Computed values

Within rVV10, Sn4Te3S2Se3 [No. 8] is found to have a volume of 28.5 Å³/atom.
Within GGA-PBEsol, MgHg2WN4 [No. 121] is found to have a bulk modulus of 124 GPa.
Within r²SCAN, TiSi2C3 [No. 156] (under 5 GPa) is found to have a volume of 11.0 Å³/atom.
BaSr2O3 [No. 164] was studied in HSE, where its computed band gap equals 4.15 eV.
NbW [No. 35] was studied in r2SCAN+SOC, where its density of states within about 0.2 eV of the Fermi level equals 0.703 states/eV per atom.
RbSc2Cl7 [No. 65] ((001) in-plane biaxial strain of +3%, no out-of-plane cell relaxation) was studied in DD-PBE0, where its computed band gap equals 5.05 eV.
Within r²SCAN, Au2Al2S3Se [C2] is found to have a mean electron effective mass of 0.34 m_e.
Within r²SCAN, BeZnGe2N4 [I-4] (at 1.5 GPa) is found to have a lattice constant a of 4.340 Å, a lattice constant c of 8.629 Å, a density of 5.633 g/cm³, a mean distance to the nearest neighbour of 1.837 Å, a shortest distance from Be to its first shell of neighbours of 1.795 Å and a longest distance from Be to its first shell of neighbours of 1.795 Å.